DFT results

ωB97M-V//r2SCAN+rVV10 gives the reaction O-H* + ZrCl4 → O-ZrCl3* + HCl at a full inhibitor layer of (dimethylamino)trimethylsilane (bound by SiMe3(NMe2) + H* → SiC3H9* + C2H7N; 2.8 per nm²), less one molecule per cell, on amorphous SiO2 with 4.1 OH per nm² (1.45 nm² cell) (remark: not checked against measurements; one patch of a glass that a learned potential made; the slab has a lower form) an energy of the transition state with respect to the separated reactants of -0.24 eV, an activation barrier relative to the adsorbed state of 0.82 eV, a shift of the transition-state energy by the inhibitor, inhibited less uninhibited surface, each at its best site of 0.45 eV, a ΔE, separated reactants → adsorbed products of -0.63 eV and a reaction energy from the separated reactants to the separated products of -0.17 eV.